First-principles data

| Crystal | Space group | System | Functional | Remark | Surface energy σ [J/m^2] |
|---|---|---|---|---|---|
| Ca2NCl | R-3m | (10-14) surface | r²SCAN+rVV10 | - | 0.7 |
| Y17Bi6AlO36 | No. 1 | (001) surface plane | r2SCAN | may be polar | 1.0 |
| Zr3As | No. 86 | (111) surface plane | r²SCAN+rVV10 | - | 2.0 |
| Bi24OsSb7S48 | No. 1 | (1-11) surface plane | r²SCAN+rVV10 | - | 0.4 |
| RuIn2 | No. 225 | (111) surface plane | r2SCAN | - | 1.0 |
| GaAl3As4 | No. 215 | (100) surface plane | r2SCAN | - | 1.2 |
| Hf2ZnAl3 | No. 194 | (11-22) surface plane | r2SCAN | - | 1.9 |
| Tl9HoTe6 | I4/m | (310) surface | r²SCAN+rVV10 | perhaps lowered by a distortion | 0.4 |